{"formula": "O at an interstitial site in low-density amorphous InGaZnO4, ρ = 4.75 g cm⁻³", "case": "at a site where it rests at charge 0 as a peroxide ion, with O bonded to Ga at 1.86 Å, and O bonded to Zn at 1.97 Å, In at 2.14 Å", "xc": "HSE", "remark": "a learned potential made the glass; not checked against measurements, and a related check on crystals missed; the RPA puts such levels lower in energy; one site in one model", "charge-state transition level (-2/0) under the CBM [eV]": 0.93}